First-principles data

1. amorphous phase of In-Ga-Zn-O with 2:1:1 cation stoichiometry, O atom (bonded to 2 In and 2 Ga at 1.89 to 2.40 Å), defect-free quenched configuration #1: r²SCAN (remark: such values missed their lab check; a learned potential made the glass) NQCC C_Q for ¹⁷O 3.60 MHz, electric-field-gradient (EFG) asymmetry η 0.59
2. am-InGaZnO4, Ga atom (neighbours O at 1.82, 1.84, 1.85 and 1.92 Å; nearest metal In at 3.03 Å; 2.58 Å from the defect) at interstitial H (charge 0; as H on metal; nearest metals Zn at 1.8 Å, Ga at 2.5 Å, Ga at 2.6 Å, Ga at 2.8 Å and Zn at 2.9 Å): LAK on r2SCAN geometries (remark: a learned potential made the glass; the structure isn't a minimum in HSE06; this form is never the stable one in HSE06) N_s↑ − N_s↓ in the atom's PAW sphere -0.002 electrons, n_p↑ − n_p↓ within the atomic PAW sphere -0.004 electrons, d component of the site-projected spin magnetisation (PAW sphere) 0.000 electrons
3. H2O adsorbed on amorphous SiO2 with 4.1 Si-CH3 per nm², coverage 0.69 per nm², intact: r2SCAN+rVV10 (remark: one small patch, and a learned potential made the glass) surface deformation energy 0.02 eV, E_def(adsorbate) 0.01 eV, interaction energy of the deformed adsorbate and surface -0.46 eV, nonlocal correlation contribution to the adsorption energy (dispersion) -0.14 eV, zero-point energy change upon adsorption (ΔZPE) 0.07 eV, harmonic wavenumber of the highest-frequency adsorbate mode 3825 cm⁻¹
4. gas-phase dissociative electron attachment e⁻ + PMe2(NHtBu) → PMe2⁻ + NHtBu: B2GP-PLYP-D3(BJ)//ωB97X-D3(BJ) (remark: not checked against measurements) thermodynamic threshold energy at 0 K 2.68 eV
5. amorphous phase of In-Ga-Zn-O with 3:1:2 cation stoichiometry, Zn atom (bonded to 5 O; 3.90 Å from the defect) at an O vacancy holding one H (charge -1; as H on metal; the missing O was bonded to 3 In and 1 Zn; nearest metals In at 1.7 Å, In at 2.1 Å, In at 2.5 Å, In at 2.7 Å and Zn at 3.7 Å): r²SCAN (remark: such values missed their lab check; a learned potential made the glass; it may ionize in a larger cell; metals trap two of the electrons, and in HSE06 such forms are almost never as stable as charge +1) ⁶⁷Zn quadrupolar coupling constant C_Q -23.2 MHz, electric-field-gradient (EFG) asymmetry η 0.35
6. SnO2:Mo (P42/mnm, 6.25% of the Sn sublattice, [Mo] = 1.7×10²¹ cm⁻³), neutral dopants on a regular lattice, r2SCAN cell of the dopant-free crystal, SOC off: r²SCAN (remark: not checked against measurements; dopant states pin the Fermi level, so the carrier count is an estimate) Fermi energy measured from the bottom of the conduction band for rigid filling of the undoped host bands with as many electrons 0.218 eV, DOS at the Fermi level in the rigid-band approximation (undoped host, same electron density) 3.8e+20 per eV per cm³
7. 5-atom Ti cluster on bare TiN(111), ending in Ti, best structure from the search, no reaction with the substrate: RPBE (remark: the same calculation in r2SCAN+rVV10 missed its lab check; the slab's magnetism may be an artefact) E_form per atom (vs. bulk metal) 0.25 eV, per-atom atomization energy of the supported cluster, to free atoms and the bare surface 4.56 eV, E_frag (3 + 2 atoms, fragments adsorbed) 0.93 eV
8. amorphous In-Ga-Zn oxide (In:Ga:Zn = 2:1:2), O atom (bonded to 1 In, 1 Ga and 2 Zn; 2.48 Å from the defect) at an O vacancy holding one H (charge +1; as H on metal; the missing O was bonded to 2 In and 2 Zn; nearest metals Zn at 1.8 Å, Zn at 1.9 Å, In at 2.2 Å, In at 2.6 Å and Ga at 3.4 Å): LAK on r2SCAN geometries (remark: such values missed their lab check; a learned potential made the glass; the sign means little, as η is near 1) NQCC C_Q for ¹⁷O -1.94 MHz
9. tungstenite (WS2) (P6_3/mmc), molybdenum-for-tungsten substitution, 2H polytype, at the measured lattice, charge 0, atom: W with 6 S at 2.40 Å, 3.2 Å from the defect: r²SCAN W Bader charge q (ground state) 1.36 e, Δq_Bader(W) relative to the pristine bulk 0.00 e
10. O2-substituted 1T-SnSe2 single layer, O2 on the Se sublattice, free-standing: r2SCAN+rVV10+SOC (remark: the same atoms are lower as another defect; such values missed their lab check) charge-state transition level (0/+2) referenced to the VBM -0.13 eV, charge-state transition level (0/+2) under the CBM 1.21 eV, charge-state transition energy E(+2/0) on the absolute vacuum scale -6.43 eV
11. single gas-phase pair of neutral B and Na atoms, lowest-energy state found, with respect to the isolated atoms: scalar-relativistic ωB97M-V (remark: not checked against measurements) E_int at R = 2 Å -0.172 eV, E_int at R = 2.2 Å -0.646 eV
12. Br⁻ formation from gaseous InBr2 by electron-induced ion-pair dissociation, leaving InBr⁺: CCSD(T)//ωB97X-D3(BJ) (remark: not checked against measurements) thermodynamic threshold energy at 0 K 7.35 eV
13. HfO2 (Pca21), vacancy of O, on the O site with 4 Hf neighbours at a mean 2.18 Å, net spin 1 μB at charge +1 and 0 μB at charge 0, in a metastable form at charge +1: r²SCAN (remark: such barriers missed their lab check, and real ones can be far lower) classical barrier to electron trapping by the defect in charge state +1, from configuration-coordinate curves 0.25 eV, non-radiative electron-capture barrier by Marcus theory, starting from charge state +1 0.20 eV, classical hole trapping barrier from configuration-coordinate potential energy curves, defect charge 0 before capture 1.26 eV, E_b (Marcus), hole capture, q = 0 1.20 eV
14. amorphous phase of In-Ga-Zn-O with 1:3:2 cation stoichiometry, O atom (bonded to 2 Ga and 1 Zn; 3.95 Å from the defect) at interstitial H (charge +1; as a hydroxyl; nearest metals Ga at 2.5 Å, Zn at 2.7 Å, In at 2.8 Å, Ga at 3.4 Å and Ga at 3.4 Å): r²SCAN (remark: such values missed their lab check; a learned potential made the glass) NQCC C_Q for ¹⁷O 4.61 MHz, electric-field-gradient (EFG) asymmetry η 0.54
15. sapphire (Al2O3), phosphorus-for-aluminum substitution, charge -3, spin 1/2, about C1 symmetry, nucleus: O with 3 Al at 1.82 to 1.87 Å and 1 P at 1.87 Å, 1.87 Å from the atom with the most spin: HSE (remark: this charge is never the stable one) N_p↑ − N_p↓ in the atom's PAW sphere 0.045 electrons
16. hexagonal wurtzite AlN, (0001)-oriented film at +1% epitaxial strain, biaxial, uniform switching through the hexagonal layered (h-BN-type) phase: r2SCAN+rVV10 transition-state volume per cation 18.46 Å³, ratio of lattice constants c/a at the transition state 1.384, theoretical E_g (at the transition state) 4.27 eV
17. aqueous GeHF2-SiH3 + HF reaction (Ge–Si cleavage, SiGe cluster model), microsolvated by 3 additional H2O, c(etchant) = 1 mol/L, direct path without an adduct: LC-ωPBE-D3(BJ)/SMD//B3LYP-D4 (remark: this method missed its lab check; ωB97M-V's barriers for Ge and SiGe are far above those from measured etch rates) maximum Gibbs energy rise from the reactants or any minimum to a later transition state at 25 °C 188.6 kJ/mol, decadic logarithm of the Eyring–Polanyi rate per bond in s⁻¹ at 25 °C with etchant at 1 mol dm⁻³ -20.2
18. Ba-substituted perovskite SrTiO3 (3 Ba on Sr sites per 4 formula units), lowest arrangement found, (111) film at -2% biaxial strain, space group Pm, pseudocubic axes a ≤ b ≤ c: GGA-PBEsol (remark: not checked against measurements; functionals disagree on how polar it is; for one orientation of the dopants; the cell is polar, so this may be a frozen ferroelectric's response; omits the quantum motion that keeps real SrTiO3 non-polar; includes local shifts around the defects) formal-charge ionic polarization 16.8 μC cm⁻²
19. reaction Ru(EtCp)(dmpd)* + O* → Ru(CH3C(CH2)CHC(CH2)CH2)(EtCp)* + OH* on Ru(10-15), dmpd: 2,4-dimethylpentadienyl: RPBE//rev-vdW-DF2 (remark: this method puts whole depositions too far uphill) energy of reaction with all species adsorbed separately -0.22 eV
20. Si-O hydrolysis step in acidic wet etching of SiO2 (modeled by the Si(OH)3-OSi(OH)3 cluster) with aqueous H3O⁺, 4 extra explicit H2O, [etchant] = 1 M, associative pathway: ωB97M-V/SMD//B3LYP-D4 (remark: this method missed its lab check; in ωB97M-V/SMD it lies below a neighboring minimum, so is no barrier from that side; probably too high, as the hydronium must stay beside the bond) relative Gibbs energy of TS2 (hydrogen transfer, 25 °C, separated reactants as zero) 71.2 kJ/mol
21. V_O in a-In-Ga-O (In:Ga = 1:1), 180-atom model no. 4: r²SCAN (remark: a learned potential made the glass; not checked against measurements) mean ΔE over all O sites (local relaxation only, reference: most stable form found), charge +2 1.86 eV, width (σ) of the energy distribution over all O sites, q = +2, each only locally relaxed 0.76 eV
22. CaHfO3 with the perovskite structure, (001) film, +2% epitaxial strain, P21/m structure: r2SCAN+rVV10 (remark: not checked against measurements) effective co-ordination number of hafnium 6, largest hafnium shift from the ideal position 0.00 Å, largest oxygen shift from the ideal position 0.62 Å
23. Re (P6_3/mmc), ruthenium diffusing by the vacancy mechanism, on the Re sublattice, in a pair with one Re vacancy: r²SCAN (remark: this method missed its lab check on differences between solutes) Q with thermal equilibrium vacancies 5.15 eV, activation energy of diffusion at a fixed vacancy concentration 1.90 eV
24. Cl-terminated Ge(001)-(2×1) except at the reaction site, reaction PH3(g) → PH2* + H* (dissociative adsorption) at the two atoms of one dimer (bare Ge and bare Ge), 2.56 nm² supercell: r2SCAN+rVV10 (remark: not checked against measurements) E_ads before reaction (negative = bound) -1.50 eV, reaction energy ΔE, separated reactants → product -1.77 eV